Simulation summary

calcium selenogallate (CaGa2Se4) (Cccm, orthorhombic)
functional: a fit to the RPA's screening (on r2SCAN's bands)
inverse range of the screening: 1.21 Å⁻¹

α-plumbous oxide (P4/nmm, tetragonal)
functional: a fit to the RPA's screening (on r2SCAN's bands)
inverse range of the screening: 1.26 Å⁻¹

rhombohedral lanthanum gallium oxide (R-3c, rhombohedral)
functional: a fit to the RPA's screening (on r2SCAN's bands)
inverse range of the screening: 1.50 Å⁻¹

defect chalcopyrite CdGa2S4 (I-4)
functional: a fit to the RPA's screening (on r2SCAN's bands)
inverse range of the screening: 1.26 Å⁻¹